Simulation summary

titanium dioxide (TiO₂) (Pnma), (010) facet, 3.7 Å slab; GGA-PBEsol; calculated smallest direct gap: 3.563 eV; vs expt.: bulk TiO2 (anatase, I41/amd): smallest direct gap 3.5 eV
CdTe, (110) film, about 9 Å thick; HSE06@PBE; calculated smallest direct gap: 2.013 eV
GeSe2 (Fdd2), (100) surface, 9.8 Å film; HSE06@PBE; calculated smallest direct gap: 1.875 eV; vs expt.: bulk GeSe2 (P21/c): band gap 2.5 eV (crystalline)
germanium monoxide (GeO) (P4/nmm), 2D slab, 2-layer-thick film; DFT-LDA; calculated smallest direct gap: 1.361 eV